When the band of the Si-O stretch of OH bonded to Si (the lower in wavenumber of 2 such; one mode per cell) at the reacting site after the step O-H* + O-MoOCl3* → (O)2MoOCl2* + HCl (earlier: MoOCl4 binds at O-H and loses Cl as HCl) on amorphous SiO2 slab bearing 4.1 OH per square nanometer of surface (A_cell = 1.5 nm²) is calculated with r2SCAN+rVV10 (remark: not checked against measurements; one small patch, and a learned potential made the glass; the product may have lower forms), the infrared band strength per cell for out-of-plane polarisation is 0.1 km/mol.